Within r²SCAN, RuWV [P4/nmm, tetragonal] is found to have a volume-normalised absorption cross-section of a small spherical particle in water over 400–700 nm of 7.9 μm²/μm³ and a volume-normalised absorption cross-section of a small spherical particle in water over 700–1350 nm of 2.4 μm²/μm³.
InPd4Hf3 [P4/mmm, tetragonal] was studied in r²SCAN, where its volume-normalised absorption cross-section of a small spherical particle in water over 400–700 nm equals 21 μm²/μm³ and its volume-normalised absorption cross-section of a small spherical particle in water over 700–1350 nm equals 7.0 μm²/μm³.
SrAuGe3 [I4mm] was studied in r²SCAN, where its volume-normalised absorption cross-section of a small spherical particle in water over 400–700 nm equals 12 μm²/μm³ and its volume-normalised absorption cross-section of a small spherical particle in water over 700–1350 nm equals 4.1 μm²/μm³.
Within r²SCAN, Al2Ga8Ag3 [C2/m, monoclinic] is found to have a volume-normalised absorption cross-section of a small spherical particle in water over 400–700 nm of 7.0 μm²/μm³ and a volume-normalised absorption cross-section of a small spherical particle in water over 700–1350 nm of 2.1 μm²/μm³.
Within r²SCAN, LaIr3Ga4 [P4/mmm] is found to have a volume-normalised absorption cross-section of a small spherical particle in water over 400–700 nm of 15 μm²/μm³ and a volume-normalised absorption cross-section of a small spherical particle in water over 700–1350 nm of 6.4 μm²/μm³.
Within r²SCAN, NbHf3O [Pm-3m, cubic] is found to have a volume-normalised absorption cross-section of a small spherical particle in water over 400–700 nm of 16 μm²/μm³ and a volume-normalised absorption cross-section of a small spherical particle in water over 700–1350 nm of 4.2 μm²/μm³.
Within r²SCAN, IrCo2Fe [P4/mmm, tetragonal] is found to have a volume-normalised absorption cross-section of a small spherical particle in water over 400–700 nm of 12 μm²/μm³ and a volume-normalised absorption cross-section of a small spherical particle in water over 700–1350 nm of 5.0 μm²/μm³.
Within r²SCAN, Zn4Pt15Pd [P4/mmm, tetragonal] is found to have a volume-normalised absorption cross-section of a small spherical particle in water over 400–700 nm of 14 μm²/μm³ and a volume-normalised absorption cross-section of a small spherical particle in water over 700–1350 nm of 2.9 μm²/μm³.